DFT results

gaseous Al(NCO), name: (isocyanato)aluminium / r2SCAN-D4//ωB97X-D3(BJ) (remark: not checked against measurements; more diffuse functions might bind the anion more) / adiabatic electron affinity EA_ad: 0.41 eV / anion VDE: 0.50 eV
gaseous SiH3I, name: iodosilane / B2GP-PLYP-D3(BJ)//ωB97X-D3(BJ) (remark: not checked against measurements) / adiabatic electron affinity EA_ad: 0.28 eV / anion VDE: 1.92 eV
gaseous Ti(NMe2)(OH)2, name: (dimethylamido)dihydroxotitanium / CCSD(T)//ωB97X-D3(BJ) (remark: not checked against measurements; a ground state's spin is unsure) / adiabatic electron affinity EA_ad: 0.20 eV / anion VDE: 0.74 eV
gaseous GeMe2F2, name: difluorodimethylgermane / CCSD(T)//ωB97X-D3(BJ) (remark: not checked against measurements; the ion is at best metastable; a dipole-bound anion wouldn't show in this basis) / adiabatic electron affinity EA_ad: -0.35 eV
gaseous Si(OMe)(OEt), name: ethoxo(methoxo)silicon / ωB97M-V//ωB97X-D3(BJ) (remark: not checked against measurements; more diffuse functions might bind the anion more; the ion is at best metastable) / adiabatic electron affinity EA_ad: -0.31 eV / anion VDE: 0.00 eV
gaseous CuCl(thf), name: chloro(tetrahydrofuran)copper / B2GP-PLYP-D3(BJ)//ωB97X-D3(BJ) (remark: not checked against measurements) / AEA (anion consists of loosely bound fragments): 0.10 eV / vertical electron detachment energy of the weakly bound anionic fragment complex: 1.71 eV
gaseous Rh(allyl), name: (allyl)rhodium / PBE0-D3(BJ)//ωB97X-D3(BJ) (remark: not checked against measurements; more diffuse functions might bind the anion more) / adiabatic electron affinity EA_ad: 0.27 eV / anion VDE: 0.25 eV
gaseous Co(MeCp)(CO), name: carbonyl(methylcyclopentadienyl)cobalt / r2SCAN-D4//ωB97X-D3(BJ) (remark: not checked against measurements) / adiabatic electron affinity EA_ad: 1.02 eV / anion VDE: 1.51 eV
gaseous NbH, name: niobium monohydride / ωB97M-V//ωB97X-D3(BJ) (remark: not checked against measurements; a ground state's spin is unsure) / adiabatic electron affinity EA_ad: 0.72 eV / anion VDE: 0.72 eV
gaseous Ru(PhEt)(chd), name: (1,3-cyclohexadiene)(ethylbenzene)ruthenium / B2GP-PLYP-D3(BJ)//ωB97X-D3(BJ) (remark: not checked against measurements; the ion is at best metastable) / adiabatic electron affinity EA_ad: -0.74 eV / anion VDE: 0.09 eV
gaseous SiMe(NC4H8), name: methyl(pyrrolidino)silicon / CCSD(T)//ωB97X-D3(BJ) (remark: not checked against measurements; more diffuse functions might bind the anion more; the ion is at best metastable) / adiabatic electron affinity EA_ad: -0.11 eV / anion VDE: 0.20 eV
gaseous (CH3)3CNCHCNC(CH3)3 / ωB97M-V//ωB97X-D3(BJ) (remark: not checked against measurements) / adiabatic electron affinity EA_ad: 1.11 eV
gaseous CF3CHI / ωB97M-V//ωB97X-D3(BJ) (remark: not checked against measurements) / adiabatic electron affinity EA_ad: 2.06 eV
gaseous Ru(acac)(CO), name: (acetylacetonato)(carbonyl)ruthenium / PBE0-D3(BJ)//ωB97X-D3(BJ) (remark: not checked against measurements; a ground state's spin is unsure) / adiabatic electron affinity EA_ad: 1.18 eV
gaseous SiMe3Br, name: bromotrimethylsilane / ωB97M-V//ωB97X-D3(BJ) (remark: not checked against measurements; the ion is at best metastable) / AEA (anion consists of loosely bound fragments): -0.68 eV / vertical electron detachment energy of the weakly bound anionic fragment complex: 3.34 eV
gaseous SnMe3(SiH3), name: trimethyl(silyl)tin / CCSD(T)//ωB97X-D3(BJ) (remark: not checked against measurements; the ion is at best metastable) / adiabatic electron affinity EA_ad: -0.27 eV / anion VDE: 0.94 eV
gaseous Ge(OH)(dmamp), name: (1-dimethylamino-2-methyl-2-propoxo)(hydroxo)germanium / ωB97M-V//ωB97X-D3(BJ) (remark: not checked against measurements; the ion is at best metastable; a dipole-bound anion wouldn't show in this basis) / EA_ad (rearranged anion structure): -0.35 eV
gaseous BCl2Br, name: bromodichloroborane / ωB97M-V//ωB97X-D3(BJ) (remark: not checked against measurements) / adiabatic electron affinity EA_ad: 0.54 eV / anion VDE: 1.70 eV
gaseous SbHI, name: hydridoiodoantimony / ωB97M-V//ωB97X-D3(BJ) (remark: not checked against measurements) / adiabatic electron affinity EA_ad: 1.80 eV
gaseous Si(iBu)Cl2, name: dichloro(isobutyl)silicon / ωB97M-V//ωB97X-D3(BJ) / adiabatic electron affinity EA_ad: 2.32 eV
gaseous Ta(NH2)3, name: triamidotantalum / PBE0-D3(BJ)//ωB97X-D3(BJ) (remark: not checked against measurements; more diffuse functions might bind the anion more; the ion is at best metastable) / adiabatic electron affinity EA_ad: 0.04 eV / anion VDE: 0.13 eV
gaseous BBr2(thf), name: dibromo(tetrahydrofuran)boron / ωB97M-V//ωB97X-D3(BJ) (remark: not checked against measurements) / AEA (anion consists of loosely bound fragments): 1.10 eV
gaseous Nb(NMe2)3, name: tris(dimethylamido)niobium / ωB97M-V//ωB97X-D3(BJ) (remark: not checked against measurements; a ground state's spin is unsure) / adiabatic electron affinity EA_ad: 0.22 eV / anion VDE: 0.98 eV
gaseous VCp, name: (cyclopentadienyl)vanadium / PBE0-D3(BJ)//ωB97X-D3(BJ) (remark: not checked against measurements; a ground state's spin is unsure) / adiabatic electron affinity EA_ad: 0.40 eV / anion VDE: 0.38 eV
gaseous Mo(NtBu)H, name: (tert-butylimido)hydridomolybdenum / B2GP-PLYP-D3(BJ)//ωB97X-D3(BJ) (remark: not checked against measurements; a ground state's spin is unsure; spin-contaminated) / adiabatic electron affinity EA_ad: 0.81 eV / anion VDE: 0.86 eV
gaseous InMe3(thf), name: trimethyl(tetrahydrofuran)indium / PBE0-D3(BJ)//ωB97X-D3(BJ) (remark: not checked against measurements; the ion is at best metastable; a dipole-bound anion wouldn't show in this basis) / AEA (anion consists of loosely bound fragments): -0.04 eV
gaseous BH3(thf), name: trihydrido(tetrahydrofuran)boron / PBE0-D3(BJ)//ωB97X-D3(BJ) (remark: not checked against measurements; the ion is at best metastable; a dipole-bound anion wouldn't show in this basis) / AEA (anion consists of loosely bound fragments): -0.40 eV
gaseous In(MeCp), name: (methylcyclopentadienyl)indium / r2SCAN-D4//ωB97X-D3(BJ) (remark: not checked against measurements; more diffuse functions might bind the anion more; the ion is at best metastable) / adiabatic electron affinity EA_ad: -0.10 eV / anion VDE: 0.23 eV
gaseous FeH(CO)2, name: dicarbonylhydridoiron / ωB97M-V//ωB97X-D3(BJ) (remark: not checked against measurements; unsure, as CCSD(T) disagrees; a ground state's spin is unsure; spin-contaminated) / adiabatic electron affinity EA_ad: 1.48 eV
gaseous ZrF4(NH3), name: amminetetrafluorozirconium / ωB97M-V//ωB97X-D3(BJ) (remark: not checked against measurements; the ion is at best metastable; a dipole-bound anion wouldn't show in this basis) / adiabatic electron affinity EA_ad: -0.09 eV
gaseous Zn(vinyl)2, name: divinylzinc / B2GP-PLYP-D3(BJ)//ωB97X-D3(BJ) (remark: not checked against measurements; the ion is at best metastable) / adiabatic electron affinity EA_ad: -0.37 eV / anion VDE: 0.42 eV
gaseous BCl2(OSiH3), name: dichloro(siloxy)borane / PBE0-D3(BJ)//ωB97X-D3(BJ) (remark: not checked against measurements; the ion is at best metastable) / adiabatic electron affinity EA_ad: 0.12 eV / anion VDE: 1.78 eV